GGA-PBEsol run on ZrRuP (space group Pnma), Hf substituting for Zr, 12.5% Hf finished: density of states within about 0.4 eV of the Fermi level = 0.545 states/eV per atom
GGA-PBEsol run on SrNbO₃ (space group R3̄m) finished: density of states within about 0.4 eV of the Fermi level = 0.234 states/eV per atom
GGA-PBE run on β-potassium bismuth sulfide, (101̄0) surface, 10.8-Å-thick slab finished: surface energy = 0.54 J/m²
GGA-PBEsol run on LaCuOSe (lanthanum copper oxyselenide) (space group P4/nmm), (100) surface, 6.0-Å-thick slab finished: electron affinity = 2.35 eV